## 4H-silicon carbide in P6_3mc, #186, C vacancy defect complexed with Al incorporated on the Si sublattice, 4H structure, net charge -1, Cs-symmetric geometry
PBEsol at r²SCAN's lattice results
remark: the ground state's spin is unsure
mean Al–C distance (defect Al to 3 C neighbours): 1.995 Å